Crystal	Symmetry	Method	Result
tetragonal Cr-Ni-Rh compound CrNiRh<sub>6</sub>	P4/mmm, #123	r²SCAN	interband part of Im ε(ω) at a photon energy of 0.5 eV 152; interband part of Im ε(ω) at a photon energy of 0.75 eV 83; interband part of Im ε(ω) at a photon energy of 1 eV 69; interband part of Im ε(ω) at a photon energy of 1.25 eV 54; interband part of Im ε(ω) at a photon energy of 1.5 eV 47; interband part of Im ε(ω) at a photon energy of 2 eV 31
rhombohedral Mg-Ga-Al compound Mg<sub>2</sub>GaAl<sub>3</sub>	R-3m, #166	r²SCAN	interband part of Im ε(ω) at a photon energy of 0.5 eV 103; interband part of Im ε(ω) at a photon energy of 0.75 eV 74; interband part of Im ε(ω) at a photon energy of 1 eV 81; interband part of Im ε(ω) at a photon energy of 1.25 eV 56; interband part of Im ε(ω) at a photon energy of 1.5 eV 38; interband part of Im ε(ω) at a photon energy of 2 eV 30
hexagonal Zr-Pd-Pt-Al compound Zr<sub>3</sub>PdPt<sub>2</sub>Al<sub>3</sub>	P-62m, #189	r²SCAN	interband part of Im ε(ω) at a photon energy of 3 eV 12; interband part of Im ε(ω) at a photon energy of 5 eV 13
tetragonal platinum germanide Pt<sub>8</sub>Ge	I4/mmm, #139	r²SCAN	interband part of Im ε(ω) at a photon energy of 0.5 eV 119; interband part of Im ε(ω) at a photon energy of 0.75 eV 71; interband part of Im ε(ω) at a photon energy of 1 eV 49; interband part of Im ε(ω) at a photon energy of 1.25 eV 37; interband part of Im ε(ω) at a photon energy of 1.5 eV 30; interband part of Im ε(ω) at a photon energy of 2 eV 25
Ca2Cu3Si2	C2/m	r²SCAN	interband part of Im ε(ω) at a photon energy of 3 eV 10; interband part of Im ε(ω) at a photon energy of 5 eV 6.5
orthorhombic In-Ga-Sn compound InGaSn<sub>4</sub>	Immm, #71	r²SCAN	interband part of Im ε(ω) at a photon energy of 3 eV 8.3; interband part of Im ε(ω) at a photon energy of 5 eV 1.9
hexagonal La-Mg-In compound LaMg<sub>6</sub>In<sub>4</sub>	P-6m2, #187	r²SCAN	interband part of Im ε(ω) at a photon energy of 0.5 eV 82; interband part of Im ε(ω) at a photon energy of 0.75 eV 55; interband part of Im ε(ω) at a photon energy of 1 eV 59; interband part of Im ε(ω) at a photon energy of 1.25 eV 48; interband part of Im ε(ω) at a photon energy of 1.5 eV 40; interband part of Im ε(ω) at a photon energy of 2 eV 25
tetragonal vanadium copper silicide VCuSi<sub>2</sub>	P4/nmm, #129	r²SCAN	interband part of Im ε(ω) at a photon energy of 0.5 eV 11; interband part of Im ε(ω) at a photon energy of 0.75 eV 26; interband part of Im ε(ω) at a photon energy of 1 eV 28; interband part of Im ε(ω) at a photon energy of 1.25 eV 25; interband part of Im ε(ω) at a photon energy of 1.5 eV 27; interband part of Im ε(ω) at a photon energy of 2 eV 28
tetragonal Y-Ru-Pd compound Y<sub>4</sub>Ru<sub>3</sub>Pd	P4/mmm, #123	r²SCAN	interband part of Im ε(ω) at a photon energy of 0.5 eV 59; interband part of Im ε(ω) at a photon energy of 0.75 eV 28; interband part of Im ε(ω) at a photon energy of 1 eV 26; interband part of Im ε(ω) at a photon energy of 1.25 eV 19; interband part of Im ε(ω) at a photon energy of 1.5 eV 17; interband part of Im ε(ω) at a photon energy of 2 eV 13
Ca2CuAuAs2	P-6m2	r²SCAN	interband part of Im ε(ω) at a photon energy of 0.5 eV 8.9; interband part of Im ε(ω) at a photon energy of 0.75 eV 7.1; interband part of Im ε(ω) at a photon energy of 1 eV 4.7; interband part of Im ε(ω) at a photon energy of 1.25 eV 4.1; interband part of Im ε(ω) at a photon energy of 1.5 eV 5.4; interband part of Im ε(ω) at a photon energy of 2 eV 17
orthorhombic Zr-Mn-Ni compound ZrMnNi	Imma, #74	r²SCAN	interband part of Im ε(ω) at a photon energy of 3 eV 16; interband part of Im ε(ω) at a photon energy of 5 eV 8.4
orthorhombic scandium ruthenium carbide Sc<sub>3</sub>RuC<sub>4</sub>	Immm, #71	r²SCAN	interband part of Im ε(ω) at a photon energy of 0.5 eV 7.4; interband part of Im ε(ω) at a photon energy of 0.75 eV 5.4; interband part of Im ε(ω) at a photon energy of 1 eV 9.3; interband part of Im ε(ω) at a photon energy of 1.25 eV 24; interband part of Im ε(ω) at a photon energy of 1.5 eV 23; interband part of Im ε(ω) at a photon energy of 2 eV 14
Sc4Ag3Zn	P4/mmm	r²SCAN	interband part of Im ε(ω) at a photon energy of 3 eV 8.3; interband part of Im ε(ω) at a photon energy of 5 eV 6.9
monoclinic Sc<sub>3</sub>AsOS	P2<sub>1</sub>/m, #11	r²SCAN	interband part of Im ε(ω) at a photon energy of 0.5 eV 53; interband part of Im ε(ω) at a photon energy of 0.75 eV 22; interband part of Im ε(ω) at a photon energy of 1 eV 14; interband part of Im ε(ω) at a photon energy of 1.25 eV 7.9; interband part of Im ε(ω) at a photon energy of 1.5 eV 5.7; interband part of Im ε(ω) at a photon energy of 2 eV 5.5
monoclinic Nb-Cu-Zn compound NbCuZn<sub>11</sub>	C2/m, #12	r²SCAN	interband part of Im ε(ω) at a photon energy of 0.5 eV 63; interband part of Im ε(ω) at a photon energy of 0.75 eV 47; interband part of Im ε(ω) at a photon energy of 1 eV 35; interband part of Im ε(ω) at a photon energy of 1.25 eV 28; interband part of Im ε(ω) at a photon energy of 1.5 eV 29; interband part of Im ε(ω) at a photon energy of 2 eV 22
monoclinic Ag-Ga-Al compound Ag<sub>3</sub>Ga<sub>8</sub>Al<sub>2</sub>	C2/m, #12	r²SCAN	interband part of Im ε(ω) at a photon energy of 3 eV 13; interband part of Im ε(ω) at a photon energy of 5 eV 2.8
rhombohedral nickel beryllium silicide Ni<sub>3</sub>Be<sub>2</sub>Si<sub>2</sub>	R3m, #160	r²SCAN	interband part of Im ε(ω) at a photon energy of 3 eV 7.5; interband part of Im ε(ω) at a photon energy of 5 eV 13
tetragonal Rh-Ir compound RhIr<sub>2</sub>	P4/mmm, #123	r²SCAN	interband part of Im ε(ω) at a photon energy of 3 eV 16; interband part of Im ε(ω) at a photon energy of 5 eV 4.4
hexagonal lanthanum rhodium germanide La<sub>2</sub>RhGe<sub>3</sub>	P6/mmm, #191	r²SCAN	interband part of Im ε(ω) at a photon energy of 3 eV 13; interband part of Im ε(ω) at a photon energy of 5 eV 9.9
tetragonal Ca-Zn-Ga-Al compound CaZnGaAl<sub>2</sub>	I4mm, #107	r²SCAN	interband part of Im ε(ω) at a photon energy of 0.5 eV 9.4; interband part of Im ε(ω) at a photon energy of 0.75 eV 22; interband part of Im ε(ω) at a photon energy of 1 eV 17; interband part of Im ε(ω) at a photon energy of 1.25 eV 16; interband part of Im ε(ω) at a photon energy of 1.5 eV 14; interband part of Im ε(ω) at a photon energy of 2 eV 30
cubic Pd-Pt-Cu compound PdPtCu<sub>4</sub>	F-43m, #216	r²SCAN	interband part of Im ε(ω) at a photon energy of 0.5 eV 32; interband part of Im ε(ω) at a photon energy of 0.75 eV 9.5; interband part of Im ε(ω) at a photon energy of 1 eV 15; interband part of Im ε(ω) at a photon energy of 1.25 eV 24; interband part of Im ε(ω) at a photon energy of 1.5 eV 30; interband part of Im ε(ω) at a photon energy of 2 eV 25
Au4InBi	Cmcm	r²SCAN	interband part of Im ε(ω) at a photon energy of 3 eV 10; interband part of Im ε(ω) at a photon energy of 5 eV 5.2
hexagonal nickel rhodium phosphide NiRhP	P-62m, #189	r²SCAN	interband part of Im ε(ω) at a photon energy of 0.5 eV 31; interband part of Im ε(ω) at a photon energy of 0.75 eV 29; interband part of Im ε(ω) at a photon energy of 1 eV 26; interband part of Im ε(ω) at a photon energy of 1.25 eV 26; interband part of Im ε(ω) at a photon energy of 1.5 eV 27; interband part of Im ε(ω) at a photon energy of 2 eV 23
tetragonal cesium rhodium arsenide CsRh<sub>2</sub>As<sub>2</sub>	I4/mmm, #139	r²SCAN	interband part of Im ε(ω) at a photon energy of 0.5 eV 5.4; interband part of Im ε(ω) at a photon energy of 0.75 eV 8.7; interband part of Im ε(ω) at a photon energy of 1 eV 8.5; interband part of Im ε(ω) at a photon energy of 1.25 eV 8.2; interband part of Im ε(ω) at a photon energy of 1.5 eV 6.2; interband part of Im ε(ω) at a photon energy of 2 eV 7.3
tetragonal Mo-Co-Ga compound MoCo<sub>3</sub>Ga<sub>2</sub>	P4/mmm, #123	r²SCAN	interband part of Im ε(ω) at a photon energy of 0.5 eV 59; interband part of Im ε(ω) at a photon energy of 0.75 eV 47; interband part of Im ε(ω) at a photon energy of 1 eV 35; interband part of Im ε(ω) at a photon energy of 1.25 eV 27; interband part of Im ε(ω) at a photon energy of 1.5 eV 30; interband part of Im ε(ω) at a photon energy of 2 eV 19
TiTa2Rh5	Pbam	r²SCAN	interband part of Im ε(ω) at a photon energy of 3 eV 28; interband part of Im ε(ω) at a photon energy of 5 eV 15
tetragonal LaNiRhGaSn	P4/nmm, #129	r²SCAN	interband part of Im ε(ω) at a photon energy of 0.5 eV 67; interband part of Im ε(ω) at a photon energy of 0.75 eV 37; interband part of Im ε(ω) at a photon energy of 1 eV 29; interband part of Im ε(ω) at a photon energy of 1.25 eV 22; interband part of Im ε(ω) at a photon energy of 1.5 eV 19; interband part of Im ε(ω) at a photon energy of 2 eV 18
tetragonal Pd-Au-Bi compound Pd<sub>3</sub>Au<sub>4</sub>Bi	I4/mmm, #139	r²SCAN	interband part of Im ε(ω) at a photon energy of 3 eV 11; interband part of Im ε(ω) at a photon energy of 5 eV 6.0
orthorhombic Sn-Bi compound SnBi	Fmmm, #69	r2SCAN+rVV10	interband part of Im ε(ω) at a photon energy of 0.5 eV 154; interband part of Im ε(ω) at a photon energy of 0.75 eV 85; interband part of Im ε(ω) at a photon energy of 1 eV 50; interband part of Im ε(ω) at a photon energy of 1.25 eV 34; interband part of Im ε(ω) at a photon energy of 1.5 eV 22; interband part of Im ε(ω) at a photon energy of 2 eV 16
HfRuSi2	Immm	r²SCAN	interband part of Im ε(ω) at a photon energy of 3 eV 14; interband part of Im ε(ω) at a photon energy of 5 eV 12
ErIrGa	Pnma	r²SCAN	interband part of Im ε(ω) at a photon energy of 3 eV 17; interband part of Im ε(ω) at a photon energy of 5 eV 7.7
NiGa2Al6	P-62m	r²SCAN	interband part of Im ε(ω) at a photon energy of 0.5 eV 55; interband part of Im ε(ω) at a photon energy of 0.75 eV 52; interband part of Im ε(ω) at a photon energy of 1 eV 52; interband part of Im ε(ω) at a photon energy of 1.25 eV 42; interband part of Im ε(ω) at a photon energy of 1.5 eV 52; interband part of Im ε(ω) at a photon energy of 2 eV 41